Calculated properties

* InAlN2 (space group P3m1, trigonal): r2SCAN0 calculated smallest direct gap 3.072 eV [experiment: Al0.5In0.5N (alloy, wurtzite, P63mc): optical gap 2.56 eV (film, sputtered on sapphire, degenerate n-type 10^20-10^21 cm-3, Burstein-Moss shifted)]